Simulation summary

We ran r2SCAN+rVV10//rev-vdW-DF2 on SiBr2Cl2 adsorbed on a Si-terminated ZrSi2(021) slab (axes c < a < b) (remark: the same calculation in rev-vdW-DF2 missed its lab check) and found that its adsorption energy (negative values indicate binding) is -0.46 eV and its E_f (vs. HCl(g), SiH4(g), HBr(g), H2(g)) is -3.68 eV.
We ran rev-vdW-DF2//r2SCAN+rVV10 on octafluorocyclobutane adsorbed on hydroxylated rutile SnO2(110), with 4.7 terminal OH and 4.7 bridging OH per nm² (coverage 0.78 per nm², intact) (remark: not checked against measurements; depends on the slab's thickness) and found that its E_ads (negative for stable adsorption) is -0.32 eV.
We ran optB88-vdW//rev-vdW-DF2 on CH2CHCHCCH2 adsorbed on Al/Cu-terminated η2-CuAl(001) (axes b < c < a) (remark: the same calculation in rev-vdW-DF2 missed its lab check) and found that its adsorption energy (negative values indicate binding) is -2.66 eV and its formation energy w.r.t. CH4(g) + H2(g) is 4.43 eV.
We ran rev-vdW-DF2 on SiH2Cl2 adsorbed on the mixed nickel/silicon-terminated (111) face of NiSi already covered with 8.6 CO species per square nanometer (supercell area of 1.16 nm²) (remark: this method missed its lab check on clean surfaces; the surface itself rearranges) and found that its adsorption energy (negative values indicate binding) is -0.39 eV and its ΔE_ads relative to the clean surface (positive = weaker adsorption) is 0.01 eV.
We ran r2SCAN+rVV10 on Mo(CO)6/β-Si3N4(0001) (clean surface) (molecularly adsorbed at 0.67 per nm²) (remark: not checked against measurements; the surface is metastable, as it has a lower form; at best metastable, as a reacted form is lower in r2SCAN+rVV10) and found that its E_ads (negative for stable adsorption) is -5.17 eV.
We ran RPBE-D3//r2SCAN+rVV10 on CHF3 on Si0.5Ge0.5(100) whose Si–Ge dimers carry OH on Si and H on Ge, alternating sides along the row (molecularly adsorbed at 0.82 per nm²) (remark: not checked against measurements; one random arrangement of the alloy) and found that its E_ads (negative for stable adsorption) is -0.22 eV.
We ran r2SCAN+rVV10//rev-vdW-DF2 on Si2H6 adsorbed on Ru/Si-terminated CsCl-type RuSi(110) precovered with 6.2 CO per nm² (supercell area of 0.97 nm²) (remark: the same calculation in rev-vdW-DF2 missed its lab check on clean surfaces; an adsorbate has partly split; an adsorbed state may be short-lived; it may split as it lands) and found that its adsorption energy (negative values indicate binding) is -0.95 eV and its ΔE_ads relative to the clean surface (positive = weaker adsorption) is 2.19 eV.
We ran r2SCAN+rVV10 on TiI4 on H-terminated Si(111), all top-layer Si dangling bonds capped by H (molecularly adsorbed at 0.87 per nm²) (remark: not checked against measurements) and found that its E_ads (negative for stable adsorption) is -0.42 eV.
When SiMe3Cl adsorbed on GaAs(110), with one OH on each top Ga and one H on each top As (coverage 0.74 per nm², intact) is calculated with ωB97M-V//r2SCAN+rVV10 (remark: not checked against measurements; the surface is metastable, as it has a lower form; at best metastable, as a reacted form is lower in r2SCAN+rVV10), the E_ads (negative for stable adsorption) is -0.54 eV.
When Mo(PhEt)2 adsorbed on Mo(321) precovered with 7.8 O per nm² (1.67 nm² cell, PhEt: ethylbenzene) is calculated with rev-vdW-DF2 (remark: this method missed its lab check on clean surfaces; a pose with a barely broken bond is lower; an adsorbate's ring lies on the surface, and has nearly left its metal; an adsorbed state may be short-lived), the adsorption energy (negative values indicate binding) is -2.48 eV.
When InMe3 adsorbed on α-cristobalite SiO2(101) with 4.9 Si-H per nm² (coverage 0.61 per nm², intact) is calculated with ωB97M-V//r2SCAN+rVV10 (remark: not checked against measurements), the E_ads (negative for stable adsorption) is -0.60 eV.
When Zr(NEtMe)4 adsorbed on hydroxylated β-Ga2O3(010), with 5.8 terminal OH and 5.8 bridging OH per nm² (molecularly adsorbed at 0.49 per nm²) is calculated with RPBE-D3//r2SCAN+rVV10 (remark: not checked against measurements; at best metastable, as a reacted form is lower in r2SCAN+rVV10), the E_ads (negative for stable adsorption) is -1.47 eV.
When RhCl3 on Si-terminated MnP-type RhSi(011) (cell axes b < a < c) pre-covered with 20.2 Rh/nm² (supercell area of 1.58 nm²) is calculated with optB88-vdW//rev-vdW-DF2 (remark: the same calculation in rev-vdW-DF2 missed its lab check on clean surfaces; an adsorbed state may be short-lived; it may split as it lands), the adsorption energy (negative values indicate binding) is -6.11 eV.
We ran RPBE//rev-vdW-DF2 on the HCOOH adsorbate on Ir(211) precovered with ethylcyclopentadienyl at an areal density of 1.6 nm⁻² (supercell area of 1.82 nm²) (remark: the same calculation in rev-vdW-DF2 missed its lab check on clean surfaces) and found that its adsorption energy (negative values indicate binding) is -0.31 eV.
When CH3CH2I adsorbed on Ru(0001) precovered with 1.9 chd per nm² (1.59 nm² cell, chd: 1,3-cyclohexadiene) is calculated with r2SCAN+rVV10//rev-vdW-DF2 (remark: the same calculation in rev-vdW-DF2 missed its lab check on clean surfaces), the adsorption energy (negative values indicate binding) is -1.27 eV.
We ran r2SCAN+rVV10//rev-vdW-DF2 on Al-precovered Rh(211) (5.6 Al per nm²) with adsorbed Al(CH3)3 (supercell area of 1.07 nm²) (remark: the same calculation in rev-vdW-DF2 missed its lab check on clean surfaces; a pose with a barely broken bond is lower; an adsorbed state may be short-lived; it may split as it lands; the slab's lower magnetic state isn't used) and found that its adsorption energy (negative values indicate binding) is -1.84 eV and its ΔE_ads relative to the clean surface (positive = weaker adsorption) is 1.00 eV.
When CO adsorbed on the mixed aluminum/cobalt-terminated (110) face of CoAl already covered with 6.6 AlCl species per square nanometer (supercell area of 0.91 nm²) is calculated with RPBE//rev-vdW-DF2 (remark: the same calculation in rev-vdW-DF2 missed its lab check on clean surfaces), the adsorption energy (negative values indicate binding) is -1.63 eV and the ΔE_ads relative to the clean surface (positive = weaker adsorption) is 0.26 eV.
When HNMe2 adsorbed on hydroxylated monoclinic ZrO2(-111), with 2.3 terminal OH, 2.3 bridging OH and 2.3 H2O per nm² (molecularly adsorbed at 0.75 per nm²) is calculated with RPBE-D3//r2SCAN+rVV10 (remark: not checked against measurements), the E_ads (negative for stable adsorption) is -1.10 eV.
We ran RPBE//rev-vdW-DF2 on Al(CH3)2Cl adsorbed on Al-terminated γ-TiAl(110) precovered with 8.8 CH3 per nm² (supercell area of 1.37 nm²) (remark: the same calculation in rev-vdW-DF2 missed its lab check on clean surfaces; the surface itself rearranges; the layer rearranges into a lower form than its reference; an adsorbed state may be short-lived; the layer has a lower arrangement that the search missed; the search may have missed a lower arrangement of the layer; may include a further rebuilding of the surface; the layer is metastable) and found that its adsorption energy (negative values indicate binding) is 1.49 eV.
When PtCl2(CO)2 adsorbed on Si-terminated PtSi(011) (axes b < a < c) precovered with 3.8 N(CH3)2 per nm² (1.58 nm² cell) is calculated with rev-vdW-DF2 (remark: this method missed its lab check on clean surfaces; an adsorbed state may be short-lived; it may split as it lands), the adsorption energy (negative values indicate binding) is -0.88 eV.
We ran r2SCAN+rVV10//rev-vdW-DF2 on SiH3Cl adsorbed on Si-terminated tetragonal MoSi2(112) precovered with 4.0 N(CH3)2 per nm² (1.24 nm² cell) (remark: the same calculation in rev-vdW-DF2 missed its lab check on clean surfaces) and found that its adsorption energy (negative values indicate binding) is -0.33 eV and its ΔE_ads relative to the clean surface (positive = weaker adsorption) is 0.01 eV.
We ran ωB97M-V//r2SCAN+rVV10 on acetylacetone (enol) adsorbed on Ge(111), with one H on each top Ge atom (molecularly adsorbed at 0.80 per nm²) (remark: not checked against measurements) and found that its E_ads (negative for stable adsorption) is -0.43 eV.
When RuCp2 adsorbed on AlN(0001), with three F for every four top Al atoms (molecularly adsorbed at 1.00 per nm²) is calculated with ωB97M-V//r2SCAN+rVV10 (remark: not checked against measurements; the slab has an unscreened polarization field; a bond of the surface opens), the E_ads (negative for stable adsorption) is -1.80 eV.
When CF2 at the H-terminated 4H-SiC(000-1) surface, one H atom per topmost C (molecularly adsorbed at 1.02 per nm²) is calculated with rev-vdW-DF2//r2SCAN+rVV10 (remark: not checked against measurements; at best metastable, as a reacted form is lower in r2SCAN+rVV10), the E_ads (negative for stable adsorption) is -0.14 eV.